We ran DFT-PBEsol on trigonal As1 Mg2 P1 Sr1 [P3m1] (remark: without LO-TO splitting) and found that its highest Γ-point phonon frequency is 293 cm⁻¹.

When trigonal Cd1 Pb2 Se2 Te1 [P-3m1] is calculated with DFT-PBEsol (remark: without LO-TO splitting), the highest Γ-point phonon frequency is 145 cm⁻¹.

When hexagonal N1 Sc2 [P6_3mc] (under biaxial strain of +3.6% in the (11-20) plane) is calculated with DFT-HSE06 (remark: without LO-TO splitting), the highest Γ-point phonon frequency is 453 cm⁻¹.

We ran DFT-HSE06 on double perovskite Ba2ScNbO6 (remark: without LO-TO splitting) and found that its highest Γ-point phonon frequency is 811 cm⁻¹.